According to r2SCAN meta-GGA, HfTh8S17 (No. 12) has an intraband plasma frequency of 0.99 eV, a √⟨v_F²⟩ of 1.87 ×10⁵ m/s, a figure of merit ρ_0λ of 109 ×10⁻¹⁶ Ω m², a smallest principal plasma frequency of 0.27 eV, a maximum Drude plasma frequency of 1.40 eV and a product of resistivity and electron mean free path along the most favourable axis of 61.2 ×10⁻¹⁶ Ω m².